Calculated properties

crystal, symmetry, system, method, remark, result
ScRuP, "P6̄2m, No. 189", r2SCAN structure, r2SCAN + spin-orbit coupling, -, ballistic conductance per area (across the (0001) plane) 0.811 ×10¹⁵ S/m²; ballistic conductance per area (across the (10-10) plane) 0.137 ×10¹⁵ S/m²; ballistic conductance per area (across the (11-20) plane) 0.136 ×10¹⁵ S/m²; ballistic conductance per area (across the (10-11) plane) 0.688 ×10¹⁵ S/m²
YPd₂Si₂, "I4/mmm, No. 139", r2SCAN structure, DFT (r2SCAN), -, ballistic conductance per area (across the (001) plane) 0.823 ×10¹⁵ S/m²; ballistic conductance per area (across the (100) plane) 0.561 ×10¹⁵ S/m²; ballistic conductance per area (across the (110) plane) 0.544 ×10¹⁵ S/m²; ballistic conductance per area (across the (101) plane) 0.624 ×10¹⁵ S/m²; ballistic conductance per area (across the (111) plane) 0.570 ×10¹⁵ S/m²
oP10-CrB₄, -, "r2SCAN structure, axes c < a < b", DFT-PBEsol, -, ballistic conductance per area (across the (001) plane) 0.108 ×10¹⁵ S/m²; ballistic conductance per area (across the (100) plane) 0.235 ×10¹⁵ S/m²; ballistic conductance per area (across the (010) plane) 0.185 ×10¹⁵ S/m²; ballistic conductance per area (across the (110) plane) 0.214 ×10¹⁵ S/m²; ballistic conductance per area (across the (101) plane) 0.154 ×10¹⁵ S/m²; ballistic conductance per area (across the (011) plane) 0.132 ×10¹⁵ S/m²
LiIrIn₂, "Fm3̄m, No. 225", -, r2SCAN + spin-orbit coupling, not checked against measurements, ballistic conductance per area (across the (001) plane) 0.737 ×10¹⁵ S/m²; ballistic conductance per area (across the (110) plane) 0.732 ×10¹⁵ S/m²; ballistic conductance per area (across the (111) plane) 0.747 ×10¹⁵ S/m²; ballistic conductance per area (mean over all planes) 0.738 ×10¹⁵ S/m²
C15 LaOs2, Fd-3m, r2SCAN structure, DFT (r2SCAN), -, ballistic conductance per area (across the (001) plane) 0.684 ×10¹⁵ S/m²; ballistic conductance per area (across the (110) plane) 0.685 ×10¹⁵ S/m²; ballistic conductance per area (across the (111) plane) 0.689 ×10¹⁵ S/m²
HfP2, Pnma, "r2SCAN structure, axes b < a < c", DFT (r2SCAN), -, ballistic conductance per area (across the (111) plane) 0.130 ×10¹⁵ S/m²
Re3B, Cmcm, -, RPBE, not checked against measurements; the lattice has imaginary phonons at 295 K in one or more functionals, ballistic conductance per area (across the (001) plane) 0.803 ×10¹⁵ S/m²; ballistic conductance per area (across the (100) plane) 0.901 ×10¹⁵ S/m²; ballistic conductance per area (across the (010) plane) 0.549 ×10¹⁵ S/m²; ballistic conductance per area (across the (110) plane) 0.882 ×10¹⁵ S/m²; ballistic conductance per area (across the (101) plane) 0.915 ×10¹⁵ S/m²; ballistic conductance per area (across the (011) plane) 0.756 ×10¹⁵ S/m²
Hf₃Al₃C₅, "P6₃/mmc, No. 194", r2SCAN structure, DFT (r2SCAN), -, ballistic conductance per area (across the (0001) plane) 0.0349 ×10¹⁵ S/m²; ballistic conductance per area (across the (10-10) plane) 0.288 ×10¹⁵ S/m²; ballistic conductance per area (across the (11-20) plane) 0.288 ×10¹⁵ S/m²; ballistic conductance per area (across the (10-11) plane) 0.287 ×10¹⁵ S/m²
CrB-type YSi, -, -, TASK, not checked against measurements, ballistic conductance per area (across the (001) plane) 0.683 ×10¹⁵ S/m²; ballistic conductance per area (across the (100) plane) 0.179 ×10¹⁵ S/m²; ballistic conductance per area (across the (010) plane) 0.269 ×10¹⁵ S/m²; ballistic conductance per area (across the (110) plane) 0.198 ×10¹⁵ S/m²; ballistic conductance per area (across the (101) plane) 0.525 ×10¹⁵ S/m²; ballistic conductance per area (across the (011) plane) 0.647 ×10¹⁵ S/m²
beta-LiPb, "Pm3̄m, No. 221", -, LAK, not checked against measurements; the lattice has imaginary phonons at 295 K in one or more functionals, ballistic conductance per area (across the (001) plane) 0.785 ×10¹⁵ S/m²; ballistic conductance per area (across the (110) plane) 0.903 ×10¹⁵ S/m²; ballistic conductance per area (across the (111) plane) 0.990 ×10¹⁵ S/m²; ballistic conductance per area (mean over all planes) 0.896 ×10¹⁵ S/m²
Rh₅Si₃, "Pbam, No. 55", "r2SCAN structure, axes c < a < b", hybrid DFT (HSE06), -, ballistic conductance per area (across the (111) plane) 0.408 ×10¹⁵ S/m²
Mo2BC, Cmcm, "r2SCAN structure, axes c < a < b", DFT (r2SCAN), the lattice has imaginary phonons at 295 K in one or more functionals, ballistic conductance per area (across the (001) plane) 0.768 ×10¹⁵ S/m²; ballistic conductance per area (across the (100) plane) 0.788 ×10¹⁵ S/m²; ballistic conductance per area (across the (010) plane) 0.412 ×10¹⁵ S/m²; ballistic conductance per area (across the (110) plane) 0.780 ×10¹⁵ S/m²; ballistic conductance per area (across the (101) plane) 0.761 ×10¹⁵ S/m²; ballistic conductance per area (across the (011) plane) 0.761 ×10¹⁵ S/m²
TaNiAs, "Pnma, No. 62", "r2SCAN structure, axes b < a < c", LAK, -, ballistic conductance per area (across the (111) plane) 0.153 ×10¹⁵ S/m²
skutterudite NiP₃, -, r2SCAN structure, DFT (r2SCAN), -, ballistic conductance per area (across the (001) plane) 0.337 ×10¹⁵ S/m²; ballistic conductance per area (across the (110) plane) 0.358 ×10¹⁵ S/m²; ballistic conductance per area (across the (111) plane) 0.362 ×10¹⁵ S/m²
Lu₃NiGa₅, "P6̄2m, No. 189", r2SCAN structure, DFT-PBEsol, -, ballistic conductance per area (across the (0001) plane) 0.275 ×10¹⁵ S/m²; ballistic conductance per area (across the (10-10) plane) 0.274 ×10¹⁵ S/m²; ballistic conductance per area (across the (11-20) plane) 0.267 ×10¹⁵ S/m²; ballistic conductance per area (across the (10-11) plane) 0.297 ×10¹⁵ S/m²
delta-AuSn, P63/mmc, -, r2SCAN + spin-orbit coupling, not checked against measurements, ballistic conductance per area (across the (0001) plane) 0.638 ×10¹⁵ S/m²; ballistic conductance per area (across the (10-10) plane) 0.680 ×10¹⁵ S/m²; ballistic conductance per area (across the (11-20) plane) 0.693 ×10¹⁵ S/m²; ballistic conductance per area (across the (10-11) plane) 0.651 ×10¹⁵ S/m²; ballistic conductance per area (mean over all planes) 0.653 ×10¹⁵ S/m²
C15 ZrMo2, Fd-3m, -, hybrid DFT (HSE06), not checked against measurements, ballistic conductance per area (across the (001) plane) 0.576 ×10¹⁵ S/m²; ballistic conductance per area (across the (110) plane) 0.583 ×10¹⁵ S/m²; ballistic conductance per area (across the (111) plane) 0.571 ×10¹⁵ S/m²; ballistic conductance per area (mean over all planes) 0.581 ×10¹⁵ S/m²
Hf₂Cd, "I4/mmm, No. 139", r2SCAN structure, DFT (r2SCAN), -, ballistic conductance per area (across the (001) plane) 0.345 ×10¹⁵ S/m²; ballistic conductance per area (across the (100) plane) 0.429 ×10¹⁵ S/m²; ballistic conductance per area (across the (110) plane) 0.479 ×10¹⁵ S/m²; ballistic conductance per area (across the (101) plane) 0.429 ×10¹⁵ S/m²; ballistic conductance per area (across the (111) plane) 0.479 ×10¹⁵ S/m²
Li₃Pd, "Fm3̄m, No. 225", r2SCAN structure, DFT-PBEsol, -, ballistic conductance per area (across the (001) plane) 0.594 ×10¹⁵ S/m²; ballistic conductance per area (across the (110) plane) 0.547 ×10¹⁵ S/m²; ballistic conductance per area (across the (111) plane) 0.585 ×10¹⁵ S/m²
Sr₃Al₂Si₂, "Immm, No. 71", "r2SCAN structure, axes a < b < c", LAK, -, ballistic conductance per area (across the (001) plane) 0.0404 ×10¹⁵ S/m²; ballistic conductance per area (across the (100) plane) 0.230 ×10¹⁵ S/m²; ballistic conductance per area (across the (010) plane) 0.182 ×10¹⁵ S/m²; ballistic conductance per area (across the (110) plane) 0.222 ×10¹⁵ S/m²; ballistic conductance per area (across the (101) plane) 0.224 ×10¹⁵ S/m²; ballistic conductance per area (across the (011) plane) 0.177 ×10¹⁵ S/m²
KB₆, "Pm3̄m, No. 221", r2SCAN structure, DFT (r2SCAN), -, ballistic conductance per area (across the (001) plane) 0.410 ×10¹⁵ S/m²; ballistic conductance per area (across the (110) plane) 0.433 ×10¹⁵ S/m²; ballistic conductance per area (across the (111) plane) 0.421 ×10¹⁵ S/m²
half-Heusler MgPdSb, "F4̄3m, No. 216", r2SCAN structure, LAK, -, ballistic conductance per area (across the (001) plane) 0.650 ×10¹⁵ S/m²; ballistic conductance per area (across the (110) plane) 0.639 ×10¹⁵ S/m²; ballistic conductance per area (across the (111) plane) 0.674 ×10¹⁵ S/m²
LaRh₃Si₂, "P6/mmm, No. 191", r2SCAN structure, LAK, -, ballistic conductance per area (across the (0001) plane) 0.661 ×10¹⁵ S/m²; ballistic conductance per area (across the (10-10) plane) 0.236 ×10¹⁵ S/m²; ballistic conductance per area (across the (11-20) plane) 0.237 ×10¹⁵ S/m²; ballistic conductance per area (across the (10-11) plane) 0.560 ×10¹⁵ S/m²
ZrTi₂O, "Cmmm, No. 65", "r2SCAN structure, axes c < a < b", r2SCAN + spin-orbit coupling, -, ballistic conductance per area (across the (111) plane) 0.473 ×10¹⁵ S/m²
Y₃Pd₂Si₃, "Cmcm, No. 63", "r2SCAN structure, axes a < b < c", r2SCAN + spin-orbit coupling, -, ballistic conductance per area (across the (001) plane) 0.123 ×10¹⁵ S/m²; ballistic conductance per area (across the (100) plane) 0.271 ×10¹⁵ S/m²; ballistic conductance per area (across the (010) plane) 0.273 ×10¹⁵ S/m²; ballistic conductance per area (across the (110) plane) 0.268 ×10¹⁵ S/m²; ballistic conductance per area (across the (101) plane) 0.263 ×10¹⁵ S/m²; ballistic conductance per area (across the (011) plane) 0.229 ×10¹⁵ S/m²
CrB-type SrGe, Cmcm, "r2SCAN structure, axes c < a < b", r2SCAN + spin-orbit coupling, -, ballistic conductance per area (across the (001) plane) 0.239 ×10¹⁵ S/m²; ballistic conductance per area (across the (100) plane) 0.168 ×10¹⁵ S/m²; ballistic conductance per area (across the (010) plane) 0.0988 ×10¹⁵ S/m²; ballistic conductance per area (across the (110) plane) 0.164 ×10¹⁵ S/m²; ballistic conductance per area (across the (101) plane) 0.219 ×10¹⁵ S/m²; ballistic conductance per area (across the (011) plane) 0.228 ×10¹⁵ S/m²
CaPt2Ge2, P4/nmm, r2SCAN structure, r2SCAN + spin-orbit coupling, -, ballistic conductance per area (across the (001) plane) 0.152 ×10¹⁵ S/m²; ballistic conductance per area (across the (100) plane) 0.625 ×10¹⁵ S/m²; ballistic conductance per area (across the (110) plane) 0.637 ×10¹⁵ S/m²; ballistic conductance per area (across the (101) plane) 0.581 ×10¹⁵ S/m²; ballistic conductance per area (across the (111) plane) 0.612 ×10¹⁵ S/m²
Ni₃Sn, "Pmmn, No. 59", with the a axis shorter than b, hybrid DFT (HSE06), "not checked against measurements; this method has a lower state, which isn't used", ballistic conductance per area (across the (001) plane) 0.780 ×10¹⁵ S/m²; ballistic conductance per area (across the (100) plane) 0.785 ×10¹⁵ S/m²; ballistic conductance per area (across the (010) plane) 0.685 ×10¹⁵ S/m²; ballistic conductance per area (across the (110) plane) 0.772 ×10¹⁵ S/m²; ballistic conductance per area (across the (101) plane) 0.829 ×10¹⁵ S/m²; ballistic conductance per area (across the (011) plane) 0.715 ×10¹⁵ S/m²
Ir₂P, "Fm3̄m, No. 225", -, hybrid DFT (HSE06), not checked against measurements; the lattice has imaginary phonons at 295 K in one or more functionals, ballistic conductance per area (across the (001) plane) 0.782 ×10¹⁵ S/m²; ballistic conductance per area (across the (110) plane) 0.808 ×10¹⁵ S/m²; ballistic conductance per area (across the (111) plane) 0.827 ×10¹⁵ S/m²; ballistic conductance per area (mean over all planes) 0.805 ×10¹⁵ S/m²
La₂MgNi₂, "P4/mbm, No. 127", r2SCAN structure, DFT (r2SCAN), -, ballistic conductance per area (across the (001) plane) 0.474 ×10¹⁵ S/m²; ballistic conductance per area (across the (100) plane) 0.391 ×10¹⁵ S/m²; ballistic conductance per area (across the (110) plane) 0.390 ×10¹⁵ S/m²; ballistic conductance per area (across the (101) plane) 0.475 ×10¹⁵ S/m²; ballistic conductance per area (across the (111) plane) 0.467 ×10¹⁵ S/m²
Hf2Ni3Si4, Cmce, "r2SCAN structure, axes a < c < b", DFT-PBEsol, -, ballistic conductance per area (across the (001) plane) 0.380 ×10¹⁵ S/m²; ballistic conductance per area (across the (100) plane) 0.449 ×10¹⁵ S/m²; ballistic conductance per area (across the (010) plane) 0.248 ×10¹⁵ S/m²; ballistic conductance per area (across the (110) plane) 0.437 ×10¹⁵ S/m²; ballistic conductance per area (across the (101) plane) 0.425 ×10¹⁵ S/m²; ballistic conductance per area (across the (011) plane) 0.364 ×10¹⁵ S/m²
LuCu₄Al₈, "I4/mmm, No. 139", r2SCAN structure, DFT (r2SCAN), -, ballistic conductance per area (across the (001) plane) 0.476 ×10¹⁵ S/m²; ballistic conductance per area (across the (100) plane) 0.418 ×10¹⁵ S/m²; ballistic conductance per area (across the (110) plane) 0.442 ×10¹⁵ S/m²; ballistic conductance per area (across the (101) plane) 0.456 ×10¹⁵ S/m²; ballistic conductance per area (across the (111) plane) 0.447 ×10¹⁵ S/m²